Simulation summary

adsorbate-free Ir(111) surface, ordered monolayer of the phosphonic acid C12H27O3P (R-PO(OH)2 → RPO3H* + ½ H2, R = dodecyl), 4.49 molecules per nm², 2 per cell by optB88-vdW on rev-vdW-DF2 geometries (remark: not checked against measurements; a thicker slab probably binds a little more strongly) => average reaction energy per adsorbate (uncoated surface and gas as reference, negative = favourable) -2.65 eV
bare Cu$_{2}$O(111) surface, ordered monolayer of the phosphonic acid C10H6F17O3P (R-PO(OH)2 → RPO3H* + H*, R = 1H,1H,2H,2H-perfluorodecyl, H* on a surface anion), 1.61 molecules per nm², 1 per cell by optB88-vdW on rev-vdW-DF2 geometries (remark: not checked against measurements; a non-stoichiometric surface may be more stable; protons moved, so the layer isn't quite the equation's product; includes a rearrangement of the surface) => average reaction energy per adsorbate (uncoated surface and gas as reference, negative = favourable) -3.30 eV